## Zn5S2SeTe2 (Cm)
r2SCAN meta-GGA results
average volume per atom: 23.5 Å³/atom

## Ge5SSe3Te (I4mm)
vdW-DF-cx results
average volume per atom: 23.5 Å³/atom